First-principles data

formula & space group & system & theory & remark & result \\
\hline
monoclinic BiO$_{3}$Y & C2/c, no. 15 & Ge at the Bi position ($\mathrm{Ge_{Bi}}$), 1 in 8 & optPBE-vdW & - & M$_{tot}$ per cell 1 Bohr magnetons; maximum spin magnetic moment on a single atom 0.306 Bohr magnetons \\
Fe6SiGe2 & P-62m & - & GGA-PBEsol & - & density of states N(E) averaged over approximately E$_{F}$ ± 0.2 eV 0.656 states/eV per atom; spin polarisation of the electronic states near the Fermi level -56.85 %; G$_{VRH}$ 66.23 GPa; modulus of elasticity (Hill average) 178.5 GPa; C$_{11}$ 308.9 GPa; C$_{12}$ 159.4 GPa \\
orthorhombic InLaNi$_{2}$ & Pmma, no. 51 & Cd at the In position ($\mathrm{Cd_{In}}$), 1 in 8 & r2SCAN+SOC & - & density of states N(E) averaged over approximately E$_{F}$ ± 0.4 eV 0.657 states/eV per atom \\
tetragonal CaCd$_{3}$O$_{4}$ & P4/mmm, no. 123 & Sb at the Cd position ($\mathrm{Sb_{Cd}}$) (site 2 of 2), 16.7% Sb & r2SCAN+rVV10 & - & density of states N(E) averaged over approximately E$_{F}$ ± 0.4 eV 0.113 states/eV per atom \\
hexagonal AuGaHf$_{4}$N$_{2}$ (11-20) & P-6m2, no. 187 & 4.8 Å film & GGA-PBEsol & - & specific surface energy 2.05 J/m^2 \\
orthorhombic Ga$_{5}$PSb$_{4}$ (010) & Imm2, no. 44 & 10.6 Å film & LDA & - & E$_{vac}$ − E$_{CBM}$ 4.34 eV \\
PoGa2Se4 & I4/m & (100) surface, 11.3 Å film & r²SCAN & - & specific surface energy 0.28 J/m^2 \\
trigonal ReSiTa & P31m, no. 157 & neutral Re-on-Si antisite defect ($\mathrm{Re_{Si}}$) (6-fold site), 27-atom cell & HSE06 & - & density of states N(E) averaged over approximately E$_{F}$ ± 0.4 eV 0.413 states/eV per atom \\
tetragonal GeLaRu (100) & P4/nmm, no. 129 & 12.9 Å film & GGA-PBEsol & - & density of states N(E) averaged over approximately E$_{F}$ ± 0.2 eV 0.830 states/eV per atom \\
orthorhombic In$_{2}$MoO$_{8}$Sn & Cmmm, no. 65 & neutral Mo-on-In antisite defect ($\mathrm{Mo_{In}}$), 24-atom cell & DSH & doubtful & theoretical widest band gap in the vicinity of the Fermi level 2.198 eV \\
tetragonal MnSiTa$_{4}$ (101) & P4/mcc, no. 124 & 3.9 Å film & r²SCAN & - & work function Φ 4.30 eV \\
cubic Co$_{7}$Ge$_{6}$Zr$_{4}$ & Im-3m, no. 229 & Pb at the Ge position ($\mathrm{Pb_{Ge}}$), 1 in 12 & optB86b-vdW & doubtful: it includes the strain energy of another functional's geometry & energy of substitution 2.16 eV \\